Simulation summary

LAK on r2SCAN geometries predicts that the nearest metal to an H on metal at an O vacancy holding one H (charge +1) in amorphous mixed oxide of indium, gallium and zinc in the atomic proportions 1:2:1 (remark: such values missed their lab check; a learned potential made the glass; some sites include a lasting rearrangement of the glass) has a max abs(C_Q) of ⁷¹Ga for 18 sites with Ga as that atom of 32.4 MHz, a SD (1σ) of absolute ⁷¹Ga C_Q values (18 Ga sites) of 8.3 MHz, a ⁷¹Ga mean absolute C_Q over 15 sites bonded to 3 O and 1 H of 21.3 MHz and a ⁷¹Ga mean absolute C_Q over 3 sites bonded to 4 O and 1 H of 18.4 MHz.
r²SCAN gives the nearest metal to an H on metal at interstitial H (charge -1) in amorphous In-Ga-Zn oxide (In:Ga:Zn = 1:1:2) (remark: such values missed their lab check; a learned potential made the glass; some sites include a lasting rearrangement of the glass; most sites probably have a lower form) a gallium-71 quadrupolar coupling magnitude C_Q averaged across 9 sites where the atom is gallium of 17.5 MHz, a smallest absolute ⁷¹Ga NQCC (C_Q) across 9 sites where that atom is Ga of 15.4 MHz, a max abs(C_Q) of ⁷¹Ga for 9 sites with Ga as that atom of 22.0 MHz, a SD (1σ) of absolute ⁷¹Ga C_Q values (9 Ga sites) of 2.2 MHz, a ⁷¹Ga mean absolute C_Q over 4 sites bonded to 3 O and 1 H of 17.2 MHz and a ⁷¹Ga mean absolute C_Q over 4 sites bonded to 4 O and 1 H of 16.7 MHz.